First-principles data

Task: estimate the HSE06 on r²SCAN geometries result for a Zn atom (bonded to 4 O; 3.52 Å from the defect) at interstitial H (charge +1; as a hydroxyl; nearest metals Zn at 2.4 Å, Ga at 2.5 Å, In at 2.7 Å, In at 2.7 Å and In at 3.0 Å) in a-InGaZnO (In:Ga:Zn = 5:1:6) (remark: such values missed their lab check; a learned potential made the glass; includes a lasting rearrangement of the glass).
Answer: zinc-67 quadrupolar coupling C_Q 18.0 MHz